When Al2TaSbO8 (P2) is calculated with GGA-PBEsol (remark: doubtful), the hole eff. mass (directional harmonic avg.) is 1.549 m₀. We ran DFT-LDA on TiSO5 (Pnma) (remark: doubtful) and found that its hole eff. mass (directional harmonic avg.) is 1.646 m₀. When GaAlSe3 (Cm) is calculated with PBE+D3(BJ) (remark: doubtful), the hole eff. mass (directional harmonic avg.) is 0.787 m₀. When monoclinic zirconia (P2_1/c) is calculated with DFT-LDA (remark: doubtful), the hole eff. mass (directional harmonic avg.) is 2.562 m₀.